{"compound": "amorphous 1:3:6 indium-gallium-zinc oxide", "system": "O atom (bonded to 4 Zn; 2.71 Å from the defect) at an O vacancy holding two H (charge +2; as one H on metal and a hydroxyl; the missing O was bonded to 3 In and 1 Zn; nearest metals In at 2.2 Å, In at 2.4 Å, Zn at 2.5 Å, In at 3.1 Å and In at 3.2 Å)", "method": "r2SCAN", "remark": "not checked against measurements; a learned potential made the glass; without the cell's charged background, about 0.2 eV higher per unit of positive charge; with the core hole its sign may differ", "initial-state contribution to the O 1s binding energy shift from the average over O atoms in the defect-free film [eV]": 0.28, "defect-induced initial-state shift in the O 1s binding energy of the same atom [eV]": 0.57}